First-principles data

Compound, Symmetry, Case, Functional, Result, measured
intermetallic Fe₂VGa, "Fm-3m, No. 225", -, r2SCAN, lowest antisite pair formation energy 0.73 eV, -
Pt2Si, I4/mmm, (101) surface, r2SCAN, "molecular H₂S adsorption energy (DFT, r2SCAN) -0.66 eV", -
TeO2, P43212, -, r2SCAN+rVV10, density 6.06 g/cm³; energy relative to competing phases -63 meV atom⁻¹; cohesive energy per atom 3.84 eV/atom, "density 6 g/cm³ (α (paratellurite), single crystal), cohesive energy 3.57 eV per atom (heats of formation)"
intermetallic Ru₃Ir₅ (110) surface, "I-4m2, No. 119", -, r2SCAN, WF 4.8 eV, -